Simulation summary

crystal & case & functional & remark & result \\
\hline
amorphous SiO2 & reaction Si-O + NH3 → Si-NH2 + H-O of one molecule with one Si-O bond, at one 1.63 Å bond picked as typical, with the attacked Si bonded to 4 O, and the leaving O to 2 Si at an angle of 126° to the bond & r2SCAN on r2SCAN+rVV10 geometries & barely checked against measurements; a learned potential made the glass; other bonds change too; probably about 0.2 eV too low, to judge by coupled cluster on molecules; includes the molecule's move from another atom, where it may react more easily & activation barrier (from the molecule's lowest state beside the bond) 2.03 eV \\
Si(100)-(2×1), with one H on each dimer atom & reaction Si-H* + ZrCl4 → Si-Cl* + ZrHCl3 (ligand's swap with surface hydrogen), 1.18 nm² cell & r2SCAN+rVV10 & not checked against measurements & activation barrier (from the adsorbed state) 1.14 eV; transition-state energy (relative to the separated reactants) 0.66 eV; reverse barrier (from the adsorbed products) 0.19 eV; overall barrier (largest rise from any state to a later one, desorption included) 1.71 eV \\